Hg3AsCl2Br (Pm) / v2-sregTM / orientationally averaged effective hole mass (harmonic average) 0.130 m_e
SnSb4Se7 (P-3m1) / BEEF-vdW (remark: doubtful) / orientationally averaged effective hole mass (harmonic average) 0.846 m_e
Ge2Nb2O7 (C2/m) / r2SCAN / orientationally averaged effective hole mass (harmonic average) 0.755 m_e
C2CuK2O6 (Fdd2, no. 43), at 6 gigapascals / r2SCAN+D3(BJ) (remark: doubtful: the result may have an error that comes from the set-up or the analysis) / orientationally averaged effective hole mass (harmonic average) 4.491 m_e
AlAs4BGa4Sb2 (Cm, no. 8) / PBEsol / orientationally averaged effective hole mass (harmonic average) 0.089 m_e
CdZn3SeTe3 (Amm2) / r2SCAN / orientationally averaged effective hole mass (harmonic average) 0.234 m_e
Al3Ga5SSe7 (P3m1, no. 156), at 1 gigapascals / r2SCAN+D3(BJ) / orientationally averaged effective hole mass (harmonic average) 0.508 m_e
FPS3 (Pc, no. 7), +2.4% equibiaxial strain in (100) / LDA / orientationally averaged effective hole mass (harmonic average) 1.482 m_e
AgCd2InS4 (I-42m) / LMBJ / orientationally averaged effective hole mass (harmonic average) 0.763 m_e
LiBa4Nb3O12 (lithium barium niobium oxide) (Im-3m, no. 229) / r2SCAN (remark: doubtful) / orientationally averaged effective hole mass (harmonic average) 1.674 m_e
NiPtO4 (nickel platinum oxide) (P-3m1, no. 164), -3% [0001] uniaxial strain / optB88-vdW (remark: doubtful: the gap is so narrow that the bands may be inverted) / orientationally averaged effective hole mass (harmonic average) 2.502 m_e
Ag4Cd2GeS8Sn (Pm, no. 6), at 3 gigapascals / BEEF-vdW / orientationally averaged effective hole mass (harmonic average) 0.414 m_e
BiIO, sheet, biaxial strain ε_∥ = +2.25% / rSCAN / orientationally averaged effective hole mass (harmonic average) 0.544 m_e / strain energy E_s 9.667 meV per atom / average in-plane stress (tensile positive) 2.539 N/m
Al2O4Zn spinel (Fd-3m, no. 227), +1.2% equibiaxial strain in (111) / r2SCAN / orientationally averaged effective hole mass (harmonic average) 0.945 m_e / strain energy E_s 3.682 meV per atom / average of the two in-plane principal stresses (tension taken as positive) 5.383 GPa
In3Al3P4As2 (P3m1), +3% biaxial strain in the (0001) plane / PBEsol+D3 / orientationally averaged effective hole mass (harmonic average) 0.194 m_e
BaO8S2Sr (P-3m1, no. 164) / LMBJ (remark: doubtful) / orientationally averaged effective hole mass (harmonic average) 3.685 m_e
CsAlS2 (cesium aluminum sulfide) (C2/c, no. 15), -0.75% [010] uniaxial strain / HLE17 (remark: doubtful) / orientationally averaged effective hole mass (harmonic average) 3.077 m_e
AlAsGa2In2P4 (Cm, no. 8), +2.4% strain along the [100] axis, no transverse cell relaxation / PBEsol / orientationally averaged effective hole mass (harmonic average) 0.169 m_e / strain energy E_s 5.363 meV per atom / uniaxial stress (tension positive) 3.200 GPa
ordered Ga0.5Al0.5N (Cm, no. 8) / r2SCAN / orientationally averaged effective hole mass (harmonic average) 0.649 m_e
CuNa5O2Te (P4/mmm, no. 123), +2.4% shear, axes [100] and [001] / mBJ / orientationally averaged effective hole mass (harmonic average) 3.081 m_e
brookite TiO2 (Pbca), +1.5% biaxial strain in the (001) plane, other dimensions held / GFN1-xTB (tight binding) / orientationally averaged effective hole mass (harmonic average) 2.848 m_e / strain energy E_s 4.380 meV per atom / average of the two in-plane principal stresses (tension taken as positive) 4.716 GPa [observed: unstrained TiO2 (anatase, I41/amd): hole mass 0.8 m_e (298 K)]
S (C2/c, no. 15), at 8 gigapascals / HSE06+D3 (remark: doubtful) / orientationally averaged effective hole mass (harmonic average) 1.273 m_e
tetragonal BaO4W / mBEEF (remark: doubtful) / orientationally averaged effective hole mass (harmonic average) 3.434 m_e
InGa2AlSb4 (I-4) / TASK / orientationally averaged effective hole mass (harmonic average) 0.126 m_e